| crystal | space group | theory | remark | energy of mixing from AgBrCl and CuBrCl in the P2/m structure [meV/atom] |
|---|---|---|---|---|
| CuAg<sub>3</sub>Br<sub>4</sub>Cl<sub>4</sub> | C2/m | HSE06+D3(BJ) | doubtful | -35.20 |